First-principles data

AlGaNP (space group R3m), neutral Al_P center, 28 atoms/cell
functional: GGA-PBEsol
average displacement of first-nearest-neighbor atoms away from the defect site: -0.227 Å
max. displacement of host atoms: 0.588 Å